First-principles data

formula & system & functional & remark & reaction threshold energy from thermochemistry at 0 K [eV] \\
\hline
gas-phase dissociative ionization e⁻ + Htriaz → CH3CHNNNHCH(CH3)2⁺ + CH3 + 2 e⁻ & parent molecule: 1,3-diisopropyltriazene & r2SCAN-D4//ωB97X-D3(BJ) & - & 8.90 \\
gas-phase dissociative ionization e⁻ + PH2(NHMe) → PH(NHMe)⁺ + H + 2 e⁻ & - & ωB97M-V//ωB97X-D3(BJ) & not checked against measurements & 10.10 \\
reaction TiH$_2$F(g) + e⁻ → TiH$_2$⁻(g) + F(g) & - & r2SCAN-D4//ωB97X-D3(BJ) & not checked against measurements; a ground state's spin is unsure & 5.70 \\
the gas-phase dissociative electron attachment e⁻ + SiH(NMe2) → Si(NMe2) + H⁻ & - & ωB97M-V//ωB97X-D3(BJ) & not checked against measurements & 2.50 \\